First-principles data

At the r2SCAN+rVV10 level, the band of the scissor of BH2 bonded to two Ge (one mode per cell) at the reacting site after the step B2H6(g) → BH3* + BH3(g) (at the two atoms of one dimer (bare Ge and bare Ge)) on otherwise H-covered Si(001)-2×1, with its top layer of Ge (2.4 nm² cell) (remark: not checked against measurements; this method's intensities are noisy on Si and Ge, and weak ones by twofold or more; the product may have lower forms) shows an infrared intensity (per cell, field normal to the surface) of 23 km/mol.
According to LAK on r2SCAN geometries, an O atom (bonded to 1 In and 2 Ga; 2.72 Å from the defect) at an O vacancy holding two H (charge +2; as one H on metal and a hydroxyl; the missing O was bonded to 2 In, 1 Ga and 1 Zn; nearest metals Ga at 2.0 Å, In at 2.2 Å, Zn at 2.5 Å, In at 2.5 Å and Zn at 3.2 Å) in amorphous InGaZnO4 (remark: such values missed their lab check; a learned potential made the glass) has a quadrupole coupling C_Q of ¹⁷O of 4.87 MHz.
According to rev-vdW-DF2//r2SCAN+rVV10, (dimethylamino)trimethylsilane adsorbed on Ru(0001), with a full layer of H in fcc hollows (1.01 nm² cell) (remark: not checked against measurements) has a molecular adsorption energy (negative if bound) of -0.61 eV.
At the ωB97M-V//ωB97X-D3(BJ) level, the gas-phase dissociative electron attachment e⁻ + ZnMe(NCO) → ZnMe + NCO⁻ (remark: not checked against measurements) shows a thermochemical threshold energy at 0 K of 1.12 eV.
According to PBEsol on HSE06 geometries, interstitial O in α-Al2O3 (R-3c) (charge +1, spin 1/2, about C1 symmetry, nucleus: O with 4 Al at 1.87 to 1.99 Å, 2.34 Å from the atom with the most spin) has an isotropic ¹⁷O hyperfine coupling a of -4.94 MHz, an axial ¹⁷O hyperfine coupling b (A∥ = a + 2b) of -8.16 MHz, a quadrupole coupling eQVzz/h of ¹⁷O of 1.75 MHz and a net spin on the atom (in its Voronoi cell) of 0.048 electrons.
According to ωB97X-D3(BJ), the activated complex of the gas-phase reaction between SiCl(CH₃)₃ and Si(OH)(NH₂)₃ yielding Si(CH₃)₃(OSi(NH₂)₃) and HCl (singlet path; second reactant: a molecular model of a silanol on nitride; surface modeled: silicon nitride) has a H-Cl distance (forming bond) of 2.16 Å and a H-Cl Mayer bond order (forming bond) of 0.09.
According to scalar-relativistic CCSD(T), an isolated pair of neutral P and Ir atoms (lowest electronic state found, classical scattering by the repulsive part of the potential, by centre-of-mass energy) (remark: not checked against measurements) has a momentum-transfer cross section (at 100 eV) of 3.92 Å², a momentum-transfer cross section (at 300 eV) of 2.51 Å² and a momentum-transfer cross section (at 1000 eV) of 1.34 Å².
According to HSE06 hybrid DFT, missing O atom with N added, near the boundary of amorphous SiO₂ on amorphous InGaZnO₄ (0.3 Å into the amorphous SiO2 from interface 1) (remark: one site in one model; a nearby site is lower; a lower state of another sort isn't counted; includes a wider rearrangement of the stack; not checked against measurements) has a passivation reaction energy (negative if exothermic) exchanging atoms with N2 molecules (Fermi level at mid-gap of amorphous InGaZnO4) of 1.25 eV and a passivation reaction energy (negative if exothermic) from NH3, releasing 3/2 H2 (Fermi level at mid-gap of amorphous InGaZnO4) of 2.36 eV.
According to LAK on r2SCAN geometries, an O atom (bonded to 2 In and 1 Ga at 1.90 to 2.22 Å) in amorphous In-Ga-Zn oxide (In:Ga:Zn = 3:1:2) (defect-free, quenched sample 5) (remark: such values missed their lab check; a learned potential made the glass; the sign means little, as η is near 1) has a quadrupole coupling C_Q of ¹⁷O of -3.15 MHz.
According to r2SCAN meta-GGA, an O atom (bonded to 3 In and 1 Zn; 3.97 Å from the defect) at an O vacancy holding one H (charge -1; as H on metal; the missing O was bonded to 3 In and 1 Ga; nearest metals Ga at 2.0 Å, In at 2.3 Å, In at 2.3 Å, In at 2.8 Å and Zn at 3.5 Å) in amorphous In-Ga-Zn oxide (In:Ga:Zn = 3:2:1) (remark: not checked against measurements; a learned potential made the glass; it may ionize in a larger cell; metals trap two of the electrons, and in HSE06 such forms are almost never as stable as charge +1; includes a lasting rearrangement of the glass; without the cell's charged background, about 0.2 eV higher per unit of positive charge; with the core hole its sign may differ) has an initial-state O 1s binding-energy shift (relative to its element's mean in the defect-free film) of 0.17 eV and an initial-state O 1s binding-energy shift (relative to the same atom without the defect) of -0.29 eV.
According to RPBE//rev-vdW-DF2, the decomposition of surface-bound SiH₃CH₃ to surface-bound CH₃ and SiH₃ on silicon-terminated NiSi₂(111) (remark: not checked against measurements) has a reaction energy (each species adsorbed separately) of -0.67 eV.
According to r2SCAN+rVV10//rev-vdW-DF2, the surface reaction CH₃CH(CH₃)OH_ads → CH₃CH(CH₂)OH_ads + H_ads on Ir(111) with 11.6 × 10¹⁴ cm⁻² of preadsorbed F (1.03 nm² cell) (remark: the same calculation in rev-vdW-DF2 missed its lab check on clean surfaces' barriers; any barrier to entering the layer is left out) has an energy of the transition state relative to the gas-phase reactant of -2.26 eV.
According to r2SCAN+rVV10//rev-vdW-DF2, the reaction CHNH2* → CNH2* + H* on Al-terminated Al3Ti(110) (remark: the same calculation in rev-vdW-DF2 missed its lab check) has an activation barrier from the adsorbed reactant of 0.64 eV.
According to vdW-DF2, HfBr₄ on W(110) bearing a (2×1) half layer of O at threefold sites (coverage 0.88 per nm², intact) (remark: not checked against measurements; partly dissociated, with a bond stretched by over 18%) has an adsorption energy (negative if bound) of -1.24 eV.
At the RPBE on r2SCAN geometries level, Au on Ta's site in amorphous TaC (mean over sites) (remark: not checked against measurements; a learned potential made the glass) shows a substitution energy (against bulk Au and bulk Ta) of 3.17 eV.
At the RPBE ΔSCF on r2SCAN+rVV10 geometries level, a surface Al atom (bonded to 6 Ru and 2 Al, and to F of the adsorbate; level with the adsorbate-free surface's top heavy atom; one of 2 alike) beside reacted NF3 (split into N (on Al and Ru) and 3 × F (on Al and Ru)) on clean RuAl(110) surface (coverage 1.00 per nm²) (remark: its lab check passed, but had no case like this; its calibration, in a metal, may not carry over; other products may be lower) shows a core-level Al 2p3/2 binding energy (from the Fermi level, calibrated to one measured line) of 72.33 eV.